DFT results

Within r2SCAN-D4/SMD//B3LYP-D4, the aqueous reaction H2O2 + Si(GeH3)2(OSiH3)2 → H2O + Si(GeH3)(OGeH3)(OSiH3)2 (undissociated molecules at 1 mol/L in pure water, no explicit solvent) (remark: checked against only a few measurements) is found to have a Gibbs energy of reaction at 25 °C of -463.4 kJ/mol.